Computed values

Formula & Space group & Case & Method & Result \\
\hline
Sc$_4$Ti$_4$WRu$_6$Ir & Fm-3m, cubic & - & DFT (PBEsol) & magnetization M 0.00 μ_B/atom \\
TaPt2S4 & C2/m & - & r²SCAN+rVV10 & ΔE$_f$ -0.56 eV per atom \\
AuGe$_7$V$_{16}$O$_{48}$ & P1, triclinic & - & Slack's formula on r²SCAN+U's elastic constants & lattice thermal conductivity at room temperature from the Slack model 2.6 W/m·K \\
VNiRh & Imm2, orthorhombic & - & r2SCAN meta-GGA & bulk modulus B$_0$ 241 GPa \\
Ca17CuMo6O35F & P1 & (1-20) surface & r2SCAN meta-GGA & specific surface energy 0.87 J/m2 \\
Ga$_6$ThTe$_8$ & P-3m1, trigonal & - & r²SCAN+D4 & magnetization M 0.00 μ_B/atom \\
Zn2NiRe2TeO14 & P-31c & - & HSEsol & ΔE$_f$ -1.33 eV per atom \\
Ag$_2$Ta$_3$S$_6$ & P6$_3$/mmc, hexagonal & - & r2SCAN meta-GGA & modulus of elasticity in shear 35 GPa; Young's modulus (Y) 93 GPa \\
AgCuAl$_2$S$_4$ & I-4, tetragonal & - & HSE06 hybrid DFT & ΔE$_f$ -0.94 eV per atom \\
LiCuAl & P3m1 & - & r2SCAN meta-GGA & magnetization M 0.00 μ_B/atom \\
ZrSn2O6 & Pbcn & - & r2SCAN meta-GGA & ΔE$_f$ -2.46 eV per atom \\
TaMo$_2$C$_3$ & P6$_3$/mmc, hexagonal & - & DFT (PBEsol) & volume 10.4 Å^3/atom \\